First-principles data

## LaF3(0001) surface, ligand transfer F* + Al(CH3)2(OCH3) → OCH3* + AlF(CH3)2, which hands OCH3 to a top La atom (originally bonded to 9 F), surface area of 1.33 nm² per cell
r2SCAN+rVV10 results
remark: other bonds change too
new oxygen–lanthanum bond length in the product: 2.49 Å